| crystal | space group | system | method | remark | ΔHf [eV/atom] |
|---|---|---|---|---|---|
| Ta4Nb2C3 | Cm | - | DFT (PBEsol) | - | -0.60 |
| trigonal InN3Sc2 | No. 164 | - | DFT (PBEsol) | - | -1.32 |
| monoclinic Fe3Ge6HfMn3 | No. 3 | - | DFT-LDA | doubtful: it includes the strain energy of another functional's geometry | -0.33 |
| TiCoBi | F-43m | - | LAK | doubtful: it includes the strain energy of another functional's geometry | 0.00 |
| monoclinic AlTaTe4 | No. 10 | - | DFT-LDA | doubtful: it includes the strain energy of another functional's geometry | -0.27 |
| monoclinic S4SnZr | No. 10 | sheet, 1-layer | DFT-LDA | doubtful: it includes the strain energy of another functional's geometry | -0.99 |
| orthorhombic Al3AsP2 | No. 44 | - | PET-MAD-S 1.6 (machine-learned potential) | - | -0.69 |
| 2H-S2W | No. 194 | sheet, 1-layer | PET-OMat-S (machine-learned potential) | doubtful: it includes the strain energy of another functional's geometry | -0.83 |